First-principles data

* Ge3Si2C (space group P3m1): r2SCAN meta-GGA mean atomic volume 18.0 Å3/atom
* ScTi2Sb (space group Cmcm): PET-MAD-S 1.6 (machine-learned potential) Voigt–Reuss–Hill shear modulus 42.79 GPa, Hill-averaged Young's modulus 109.4 GPa, VRH Poisson's ratio 0.279, polycrystalline longitudinal sound velocity 5.103 km/s, transverse wave speed cT in a polycrystalline solid 2.828 km/s, ΘD (elastic) 343.4 K
* Mo3Ga3B (space group Imm2): HSE06 hybrid DFT (remark: doubtful: it includes the strain energy of another functional's geometry) ΔHf 0.22 eV per atom
* lead hafnate (space group R-3c): TASK E_onset (α = 10 μm⁻¹) 4.686 eV, reflectivity R(λ = 589 nm) 14.71 %, optical constant n at 589 nm 2.244, k at 589 nm 0.000, optical constant n at 193 nm 2.995, k at 193 nm 1.302
* AgPt4 (space group C2/m), (100) surface, 12.2 Å film: DFT (PBEsol) surface energy γ 2.06 J m⁻²
* Zn4CdSTe4 (space group Cm): r2SCAN meta-GGA a-axis lattice constant 7.412 Å, unit cell dimension b 4.287 Å, c-axis lattice parameter 17.76 Å, crystal density 5.447 g/cm3, average distance from each atom to its closest neighbor 2.575 Å, mean separation ⟨d⟩ between cadmium and its 4 closest neighbors 2.770 Å
* Ga3Zn3V (space group R-3m), substitutional lithium impurity at the zinc site (Li_Zn), 1 in 12: r2SCAN meta-GGA substitution energy -0.18 eV
* Cd2Mg2S3Se (space group P4/mmm): rMS-RPBEl mean atomic volume 20.3 Å3/atom